Crystal	Symmetry	Functional	Mean density of states in a window of roughly ±0.2 eV centred on E<sub>F</sub> [states/eV per atom]	Shear modulus (VRH average) [GPa]	Modulus of elasticity (Hill average) [GPa]	Hill-averaged Poisson ratio	Polycrystalline P-wave velocity [km s⁻¹]	Speed of sound (shear waves, polycrystal) [km s⁻¹]
CaAuAl<sub>2</sub>	Cmcm	PBEsol	0.307	46.52	115.9	0.245	4.736	2.751